First-principles data

Within B3LYP-D4/C-PCM with 12 explicit outer waters, [Co(C6H5O2)(H2O)4]+ in water (octahedral, quartet, ligand bound by 1 phenolic O and 1 phenolic OH, protonated at coordinated phenolic O; ligand, in any protonation state: catecholate) is found to have a mean bond length from Co to the ligand's phenolic O of 2.074 Å, a mean bond length from Co to the ligand's phenolic OH of 2.121 Å, an average Co–O distance to the coordinated water molecules of 2.151 Å, a total number of HBs donated to the outer solvating waters of 9 and a number of H-bonds accepted from outer-shell waters of 6.